Calculated properties

Calculations on monoclinic TiNbO4 in Pc (double counting: following, bands: r2scan, kelvin: 600, wavelength: 633) with r²SCAN+DMFT at 600 K with no U on the anions yield a reflectance at 633 nm by DMFT of 15 %, an absorption coefficient at 633 nm by DMFT of 8.2 per μm, a photon energy at which an insulator's absorption reaches 5 per μm by DMFT of 0.8 eV and a solar absorptance of an insulator's 200 nm film by DMFT of 66 %.